A W atom (in Cl2H2O2W; bonded to 2 O and 2 Cl, and to 2 O of the surface) of the adsorbed product of the step O-WCl3(OH)* + H2O → O-WCl2(OH)2* + HCl (earlier: WCl5 binds at O-H and loses Cl as HCl, then H2O replaces the grafted group's Cl with OH, releasing HCl) on α-cristobalite SiO2(101) with 4.9 single silanols per nm² (coverage 0.61 per nm²) was studied in r2SCAN on r2SCAN+rVV10 geometries (remark: the product may have lower forms), where its net Bader charge of the tungsten atom in the ground state equals 2.63 e, its Bader charge on W in the core-hole state, including the charge of the hole equals 2.48 e, its W atomic spin moment (ground state) equals 0.82 μB, its local spin moment of W in the presence of the core hole equals 0.69 μB and its change in adsorbate Bader electron population from the ground state to the core-hole state (overestimates electron transfer) equals 0.36.
Within r2SCAN on r2SCAN+rVV10 geometries, a W atom (in F5W; bonded to 5 F, and to O of the surface) of the adsorbed product of the step O-H* + WF6 → O-WF5* + HF on hydroxylated β-Ga$_{2}$O$_{3}$(010) surface with 5.8 terminal and 5.8 bridging OH groups per nm² (0.73 nm⁻² coverage) (remark: the product may have lower forms; less sure, as electrons probably drifted into a level that the hole pulls down) is found to have a Bader charge on W in the core-hole state, including the charge of the hole of 3.16 e and a change in adsorbate Bader electron population from the ground state to the core-hole state (overestimates electron transfer) of 0.58.